| Compound | Symmetry | System | Functional | Calculated band gap [eV] | experiment |
|---|---|---|---|---|---|
| RuGa2 | Fddd | +1% biaxial strain in the (001) plane, other dimensions held | r2SCAN meta-GGA | 0.30 | unstrained RuGa2 (Fddd): band gap = 0.42 eV |